Ba$_2$LaTaO$_6$ in P2$_1$/c by r2SCAN meta-GGA → enthalpy of formation -3.38 eV per atom
Ni$_2$ZnGe in Fm-3m by r2SCAN meta-GGA → enthalpy of formation -0.21 eV per atom
CrMoO6 in Imm2 by r2SCAN+U → enthalpy of formation -1.64 eV per atom
Mg$_{15}$Os$_6$Sb$_2$H$_{36}$ in Pm by r2SCAN meta-GGA → enthalpy of formation -0.41 eV per atom